Calculations on Ag4PdCu3 in C2/m with EAM (force field) yield a V/N of 15.1 Å³ per atom. Calculations on Ba2AuO2F in R-3m with DD-r2SCANH yield a calculated energy band gap of 4.81 eV. Calculations on Cu4Ag2Al9 in C2/m with N12 yield a V/N of 14.7 Å³ per atom. With r2SCAN, we obtain for Ga2AlP3 in Cm (under 4 GPa) an a-axis lattice constant of 14.13 angstrom, a unit cell dimension b of 3.796 angstrom, a c-axis lattice parameter of 9.075 angstrom, a crystallographic density Dx of 3.679 g cm⁻³, a mean nearest-neighbour distance of 2.328 angstrom and a smallest first-neighbour distance of phosphorus of 2.325 angstrom. With PET-OMat-S (machine-learned potential), we obtain for Nb4Mo2C3 in P3m1 a V/N of 13.7 Å³ per atom. With DD-PBE0, we obtain for p-chloranil (C6Cl4O2) (under 4.5 GPa) a calculated min. direct gap of 2.953 eV. Calculations on V4Nb2MoWTe16 in Amm2 with rVV10 yield a ΔEf of -0.23 eV per atom. With HSE06, we obtain for GdC2 in C2/m a D(E) averaged from about 0.2 eV below to about 0.2 eV above EF of 0.064 states/eV per atom, a spin polarization P close to the Fermi level of 25.97 %, a VRH shear modulus G of 53.15 GPa, a Young's modulus E in the Hill approximation of 137.9 GPa, a largest local spin magnetic moment μ_spin of 6.986 μB and a Poisson's ratio νH in the Hill approximation of 0.297. With PBEsol, we obtain for Cu2TlIn5P4S4 in I-42m a V/N of 23.2 Å³ per atom. With HSE06, we obtain for Fe2Ir4GaAl in P4/mmm a V/N of 13.7 Å³ per atom. With SOGGA, we obtain for HfCo2NiSi5 in P3m1 (-0.8% [0001] uniaxial strain) a V/N of 13.6 Å³ per atom. Calculations on HfMo3V2N6 in P3m1 with PBEsol yield a ΔEf of -0.97 eV per atom.